Calculated properties

compound  symmetry  case  functional  volume [Å³/atom]
O₈V₇  No. 121  -  r²SCAN  9.9
Cu₃O₁₄P₄Pd  No. 2  -  r2SCAN+rVV10  11.6
O₄Sn₃  No. 135  -  r2SCAN+rVV10  16.4
CuMgGe3N5  P2221  -  r²SCAN  12.3
NiPt₂Sc  No. 123  -  r²SCAN  14.8
ordered Sc₀.₅Ga₀.₅N  No. 31  -  r²SCAN  11.4
Ag2TaXeF11  C2/c  -  r²SCAN  16.4
MgGeBi2  P3m1  -  r2SCAN+rVV10  29.8
CrGa₄Ge  No. 12  -  r²SCAN  18.3
Ba₄O₁₈Sn₃Sr₂Tc₃  No. 2  -  HSE06  13.8
Al₂S₅SrZn  No. 4  -  r²SCAN  24.3
Mo₉Si  No. 10  -  r²SCAN  15.4
MoO₇W₂  No. 13  -  r2SCAN+U+rVV10  11.7
Nb4Si  P4bm  no spin  r²SCAN  17.1
Pt₉Si  No. 12  -  r²SCAN  15.5
As₃Fe₄La₈N₁₂STi₄  No. 99  -  r²SCAN  15.9
HfN₃SnY  No. 156  -  r2SCAN+rVV10  15.7
AuHfO₅Tl  No. 90  -  r²SCAN  11.9
F₆SeZn  No. 2  -  r2SCAN+rVV10  13.9
LaO₂  No. 12  -  r²SCAN  16.2
BiO₇OsW  No. 4  -  HSE06  14.1
Cu₂RhSc  No. 11  -  r²SCAN  14.1
Be₃Li₄O₅  No. 5  -  r²SCAN  7.5
Ca₂O₅U  No. 14  -  r²SCAN  14.6